Simulation summary

a Ga dangling bond (backed by two As and one O) with added SH near the interface of Al2O3 on cation-terminated In0.5Ga0.5As(001), 0.3 Å into the In0.5Ga0.5As from interface 2, the lower cation-terminated (001) face of In0.5Ga0.5As against Al2O3
functional: HISS
remark: one site in one model; one charge is only metastable; a lower structure may be missing; the passivant also bonds to other atoms; the same calculation in HSE06 missed its lab check
thermodynamic charge-state transition energy (0/-1) from the valence band top of In0.5Ga0.5As: 1.40 eV
thermodynamic charge-state transition energy (-1/-2) from the valence band top of In0.5Ga0.5As: 1.63 eV